DFT results

* CaBeSbH [P3m1], (11-20) face: r²SCAN IP 4.7 eV
* NaInSe2 [R-3m], (10-14) face: r2SCAN+rVV10 IP 5.4 eV
* indium(III) arsenate [I4_1/a], (001) face: r²SCAN IP 8.3 eV
* LiCaFeN2 [C2/m], (20-1) face: r²SCAN IP 3.1 eV
* rocksalt calcium monotelluride [Fm-3m], (100) face: r²SCAN IP 4.8 eV
* ordered CuAlTe1.5S0.5 [C2], (101) face: r2SCAN+rVV10 IP 5.2 eV
* CdGaPS [R3m], (11-20) surface: r²SCAN IP 5.8 eV
* pyrite-type cobalt phosphosulphide, (100) face, spin polarisation off: r2SCAN+rVV10 IP 5.4 eV
* beta-bismuth(I) iodide, (100) face: r2SCAN+rVV10 IP 5.5 eV
* Ca4PI5 [C2/m], (100) face: r²SCAN IP 5.2 eV
* Ba2ZnP2 [Ibam], (010) face: r2SCAN+rVV10 IP 2.6 eV
* AZTS [I-42m], (001) face: r²SCAN IP 5.3 eV
* Ba4OF6 [P-42m], (001) face: r²SCAN IP 4.9 eV
* Al4SiC4 [Pnma], (011) surface: r2SCAN+rVV10 IP 4.3 eV
* potassium iodide [Fm-3m], (100) face: r²SCAN IP 6.0 eV [observed: KI (Fm-3m): ionisation energy = 7.19 eV (photoelectric threshold)]
* Al4CO4 [Cmc21], (010) surface: r²SCAN IP 5.5 eV
* wadeite-type K2HfSi3O9, (10-10) face: r²SCAN IP 6.5 eV
* NdMg2RuO6 [Pc], (010) face: r²SCAN (remark: 4f levels left out) IP 6.1 eV
* Li4TiS4 [I-42m], (001) surface: r²SCAN IP 7.1 eV
* Bi2(TeO4)(TeO3)2 [C2/c], (310) face: r²SCAN IP 6.8 eV
* gallia [Cc], (010) face: r²SCAN IP 7.9 eV
* Ca2Mg5Si8O22F2 [C2/m], (110) surface: r²SCAN IP 7.6 eV
* cotunnite-type SrH2 [Pnma], (102) surface: r2SCAN+rVV10 IP 5.1 eV
* AgZn2InSe4 [I-42m], (102) surface: r2SCAN+rVV10 IP 5.8 eV